## ZnS2O6F2 (P-3, #147)
r²SCAN+rVV10 results
elastic constant (C11): 62.1 GPa
elastic constant (C12): 6.2 GPa
elastic constant (C13): 14.7 GPa
elastic constant (C33): 31.6 GPa
elastic constant (C44): 16.7 GPa
elastic constant (C14): -5.4 GPa

## Ba6Re2ON6 (R-3, #148)
r2SCAN results
elastic constant (C11): 113 GPa
elastic constant (C12): 50.7 GPa
elastic constant (C13): 31.7 GPa
elastic constant (C33): 78.0 GPa
elastic constant (C44): 22.4 GPa
elastic constant (C14): 4.2 GPa

## K6CoS4 (P6_3mc, #186)
r²SCAN+rVV10 results
elastic constant (C11): 47.4 GPa
elastic constant (C12): 19.0 GPa
elastic constant (C13): 18.9 GPa
elastic constant (C33): 35.6 GPa
elastic constant (C44): 14.4 GPa

## TaW7 (R-3m, #166)
r2SCAN results
elastic constant (C11): 497 GPa
elastic constant (C12): 206 GPa
elastic constant (C13): 218 GPa
elastic constant (C33): 483 GPa
elastic constant (C44): 153 GPa
elastic constant (C14): 15.0 GPa

## Sc2Pt2GeSi3 (Cm, #8)
r2SCAN results
elastic constant (C44): 91.9 GPa
elastic constant (C55): 45.2 GPa
elastic constant (C66): 62.9 GPa
elastic constant (C15): 8.6 GPa
elastic constant (C25): -12.8 GPa
elastic constant (C35): -8.4 GPa

## B2 titanium nickelide
r2SCAN results
elastic constant (C11): 203 GPa
elastic constant (C12): 160 GPa
elastic constant (C44): 47.2 GPa
measured: C11 = 180 GPa (B2), C12 = 150 GPa (B2), C44 = 40 GPa (B2)

## BiCoS (P2_13, #198)
r2SCAN results
elastic constant (C11): 232 GPa
elastic constant (C12): 48.4 GPa
elastic constant (C44): 68.3 GPa

## Ca2Sc3S6 (C2/m, #12)
r2SCAN results
elastic constant (C11): 131 GPa
elastic constant (C12): 34.8 GPa
elastic constant (C13): 38.4 GPa
elastic constant (C22): 133 GPa
elastic constant (C23): 38.8 GPa
elastic constant (C33): 116 GPa

## Sr2MnAlO5 (Ima2)
r²SCAN+U results
elastic constant (C44): 69.1 GPa
elastic constant (C55): 70.6 GPa
elastic constant (C66): 73.5 GPa

## Y4TeSe2S (P2/m, #10)
r2SCAN results
elastic constant (C46): 28.6 GPa

## AgCuCdSiS4 (I-4)
r2SCAN results
elastic constant (C11): 97.8 GPa
elastic constant (C12): 66.7 GPa
elastic constant (C13): 61.2 GPa
elastic constant (C33): 85.2 GPa
elastic constant (C44): 30.2 GPa
elastic constant (C66): 32.2 GPa

## Ca2MnPd3Ge4 (P-4m2, #115)
r2SCAN results
elastic constant (C11): 125 GPa
elastic constant (C12): 54.7 GPa
elastic constant (C13): 85.0 GPa
elastic constant (C33): 134 GPa
elastic constant (C44): 34.0 GPa
elastic constant (C66): 26.5 GPa

## V2Ni3Pt4 (C2/m, #12)
r2SCAN results
elastic constant (C46): 11.3 GPa

## YRuGa (Pnma, #62)
r2SCAN results
elastic constant (C44): 32.0 GPa
elastic constant (C55): 39.3 GPa
elastic constant (C66): 41.8 GPa

## C26H32F2S2 (P-1)
r²SCAN+rVV10 results
elastic constant (C24): 2.2 GPa
elastic constant (C25): -0.5 GPa
elastic constant (C26): 1.0 GPa
elastic constant (C34): -0.8 GPa
elastic constant (C35): -3.5 GPa
elastic constant (C36): 1.4 GPa

## SnTa2O6 (C2/m)
r2SCAN results
elastic constant (C46): 12.0 GPa